Within r²SCAN, a Ga atom (bonded to 4 O and 1 H; to 4 O without the defect; 2.13 Å from the defect) at interstitial H (charge -1; as H on metal; nearest metals Ga at 1.6 Å, Ga at 2.1 Å, Ga at 2.9 Å, Zn at 3.1 Å and Zn at 3.2 Å) in a-GaZnO (Ga:Zn = 2:1) (remark: not checked against measurements; a learned potential made the glass; usually not the lowest form at this charge; includes a lasting rearrangement of the glass; without the cell's charged background, about 0.2 eV higher per unit of positive charge; with the core hole its sign may differ) is found to have an initial-state Ga 1s binding-energy shift (relative to its element's mean in the defect-free film) of -0.20 eV and an initial-state Ga 1s binding-energy shift (relative to the same atom without the defect) of -0.03 eV.
Within optB88-vdW//rev-vdW-DF2, SiH3 adsorbed on Ni/Si-terminated NiSi(111) precovered with 1.9 (Cp) per nm² (1.54 nm² cell) (remark: the same calculation in rev-vdW-DF2 missed its lab check on clean surfaces; the clean surface's cell may differ in width) is found to have a change in adsorption energy from the clean surface (positive if weaker) of -0.09 eV.
An O atom (bonded to 1 In, 1 Ga and 1 Zn; 3.90 Å from the defect) at interstitial H (charge +1; as a hydroxyl; nearest metals Zn at 2.2 Å, Ga at 2.3 Å, In at 2.4 Å, In at 2.6 Å and Zn at 2.7 Å) in amorphous-phase InGaZnO4 was studied in r²SCAN (remark: not checked against measurements; a learned potential made the glass; without the cell's charged background, about 0.2 eV higher per unit of positive charge; with the core hole its sign may differ), where its initial-state O 1s binding-energy shift (relative to its element's mean in the defect-free film) equals 0.04 eV and its initial-state O 1s binding-energy shift (relative to the same atom without the defect) equals 0.03 eV.
Within DFT-LDA, silicon-doped tetragonal-phase ZrO2 (P42/nmc), doping level 6.25% of cation sites (coherent with the (001) plane of the polar phase at +1% biaxial strain, in its own most stable orientation, one SQS supercell (Zr30Si2O64)) (remark: not checked against measurements; the tetragonal cell is distorted, and is tetragonal only on average) is found to have a calculated band gap (counting any defect levels) of 4.03 eV.
Within r²SCAN, rock salt AlN with Ca on 8.33% of the cation sites and V on 4.17% of the cation sites (stress-free, one quasi-random Al42Ca4V2N48 cell) (remark: the same calculation in HSE06 missed its lab check) is found to have a calculated band gap (counting any defect levels) of 0.91 eV.
Al(C2H5)2(CH3O) adsorbed on Al-terminated Al3Ta(110) was studied in RPBE//rev-vdW-DF2 (remark: the same calculation in rev-vdW-DF2 missed its lab check; some starts fell apart, so it may be short-lived), where its adsorption energy (negative if bound) equals -0.85 eV and its formation energy (against Al(s), CH4(g), H2O(g) and H2(g)) equals 3.03 eV.
Within HSE06 on r2SCAN geometries, an In atom (bonded to 6 O; to 5 O without the defect; 3.03 Å from the defect) at interstitial H (charge -1; as a hydroxyl; nearest metals Ga at 2.4 Å, In at 2.7 Å, In at 2.7 Å, In at 2.8 Å and In at 2.8 Å) in amorphous In-Ga-Zn oxide (In:Ga:Zn = 2:1:1) (remark: such values missed their lab check, which had only other elements; a learned potential made the glass; metals trap two of the electrons, and in HSE06 such forms are almost never as stable as charge +1) is found to have a quadrupole coupling C_Q of ¹¹⁵In of -336 MHz.
Within PBEsol on HSE06 geometries, the complex formed by Ge on a lattice site and Cr at an interstitial site in Si-I (charge +1, spin 5/2, about C2v symmetry, nucleus: Ge with 4 Si at 2.39 to 2.47 Å and 1 Cr at 2.78 Å, part of the defect, 2.78 Å from the atom with the most spin) (remark: the isotropic part lacks core polarization) is found to have an isotropic ⁷³Ge hyperfine coupling a of 0.46 MHz and an axial ⁷³Ge hyperfine coupling b (A∥ = a + 2b) of -0.79 MHz.
Within transition-state theory on RPBE//r2SCAN+rVV10, the reaction N2H4 → NH2* + NH2* (dissociative adsorption) on bare W(110) (1.13 nm² cell) (remark: r2SCAN+rVV10 missed its lab check on barriers) is found to have a log10 of the rate constant of crossing the barrier in s⁻¹ (from the adsorbed state, 100 °C) of 11.1, a log10 of the rate constant of crossing the barrier in s⁻¹ (from the adsorbed state, 200 °C) of 11.6, a log10 of the rate constant of crossing the barrier in s⁻¹ (from the adsorbed state, 300 °C) of 11.9 and a log10 of the rate constant of crossing the barrier in s⁻¹ (from the adsorbed state, 400 °C) of 12.2.
Within r²SCAN, an O atom (bonded to 2 Ga and 1 Zn at 1.81 to 1.99 Å) in a-InGaZnO (In:Ga:Zn = 1:3:2) (pristine structure from quench run 5) (remark: such values missed their lab check; a learned potential made the glass) is found to have a quadrupole coupling C_Q of ¹⁷O of 5.27 MHz and a field-gradient asymmetry η of 0.82.
The reaction C5HF6O2* + H2 → Hhfac + H* at a full inhibitor layer of hexafluoroacetylacetone (enol) (bound by Hhfac + OH* → C5HO2F6* + H2O; 2.7 per nm²) on amorphous Al2O3 with 7.2 OH per nm² (1.11 nm² cell, gas at 10 Pa) was studied in transition-state theory on HSE06-D3(BJ)//r2SCAN+rVV10 (remark: r2SCAN+rVV10 missed its lab check on layers' densities and losses; one patch of a glass that a learned potential made; the slab has a lower form), where its log10 of the reverse rate constant in s⁻¹ (250 °C) equals 11.9 and its log10 of the reaction probability per collision (250 °C) equals -18.8.
Substitutional Zn on the Ti site at a prismatic ⟨a⟩ edge dislocation in Ti (space group P63/mmc) (Burgers vector b = 1/3⟨11-20⟩, dislocation line ∥ [0001], glide plane (1-100), defect spacing along the line 9.2 Å) was studied in GGA-PBEsol, where its distance from Zn to its nearest atom (at the core) equals 2.58 Å, its Löwdin charge of Zn (at the core) equals 0.96 e, its distance of its best site from the core's centre equals 1.3 Å and its excess Voronoi volume of its best site in the clean core equals -4.4 %.
An Al-on-Mo substitution in 3R-MoS2 (space group R3m) was studied in DD-RSH-CAM (remark: the carriers may be the host's own; this method missed its lab check), where its transition level above valence band (0/-1) equals 0.27 eV, its transition level below conduction band (0/-1) equals 1.11 eV, its transition level above valence band (-1/-2) equals 0.76 eV and its transition level below conduction band (-1/-2) equals 0.63 eV.
polar orthorhombic HfO2 with both Sn substitution (3.12% of cation sites) and uncompensated O-site vacancies (1.56% of O sites) (no applied stress, Hf31SnO63 quasirandom supercell (one configuration), homogeneous reversal via polar-spacer layer interchange) was studied in r2SCAN+rVV10 (remark: not checked against measurements), where its energy of the reversed state relative to the start, with the dopants left in place equals 20.2 meV per formula unit and its spontaneous polarization (half the charge switched along c) equals 51.6 μC/cm².
Within PBEsol + Boltzmann transport with a constant mean free path, Al3 C4 Y5 (space group P4/mbm) (geometry optimized at the r²SCAN level) (remark: not checked against measurements) is found to have a transverse orbital magnetoresistance Δρ/ρ (averaged over three axes, with field times mean free path at 100 T nm) of 1.6 %, a transverse orbital magnetoresistance Δρ/ρ (averaged over three axes, with field times mean free path at 1000 T nm) of 47 %, a longitudinal orbital magnetoresistance Δρ/ρ (averaged over three axes, with field times mean free path at 100 T nm) of 0.53 % and a longitudinal orbital magnetoresistance Δρ/ρ (averaged over three axes, with field times mean free path at 1000 T nm) of 10 %.
Within DD-PBE0 on r2SCAN geometries, lanthanum interstitial in amorphous Ga2O3 (+3 charge state, Fermi level at the middle of the gap, averaged over supercells using the most stable site in each) (remark: not checked against measurements; a learned potential made the glass) is found to have a solution energy (against a free La atom) of -12.08 eV.